Q: What does r²SCAN give for the (100) face of La5P4S (space group I4/mmm) (film 8.4 angstroms in thickness)?
A: The surface energy is 1.25 J/m².

Task: estimate the HSE06 result for the (110) face of AlCa2Sr (space group P4/mmm) (film 8.0 angstroms in thickness) (remark: doubtful: it includes the strain energy of another functional's geometry).
Answer: surface energy 0.47 J/m²